KZnP, (11-20) film, about 8 Å thick, with Cs for the outermost K by HSE06 => conduction band minimum below the vacuum level 1.44 eV
(101) scheelite-type LuO4V surface, 4.5 Å thick film by WC => conduction band minimum below the vacuum level 3.31 eV
(110) Ca2O7Ta2 surface (C2/m), 5.4 Å thick film by AM05 => conduction band minimum below the vacuum level 2.40 eV
(110) Br2Ca3O4Si surface (P-1), 8.8 Å thick film by PBEsol => conduction band minimum below the vacuum level 2.29 eV